DFT results

| compound | case | method | remark | E(+2/0) − E_V, with E_V of In₀.₅Ga₀.₅As [eV] |
|---|---|---|---|---|
| vacancy on an As site with H incorporated, near the interface of Al₂O₃ on In₀.₅Ga₀.₅As(001) with As termination | 1.1 Å below the upper Al₂O₃/As-terminated In₀.₅Ga₀.₅As(001) interface (interface 1), in the In₀.₅Ga₀.₅As | TASK | one site in one model; its depth differs with its charge; the same calculation in HSE06 missed its lab check | 0.75 |